First-principles data

Na2TaNbO6(11-20) slab (#148), t_film = 8.2 Å
functional: PBEsol
mean nearest-neighbor separation: 1.985 Å
z_max − z_min of the slab's atomic positions: 7.571 Å
shortest interatomic distance: 1.780 Å

copper (#139), -0.8% biaxial strain in the (001) plane
functional: PBEsol
DOS near E_F (about ±0.4 eV): 0.289 states/eV per atom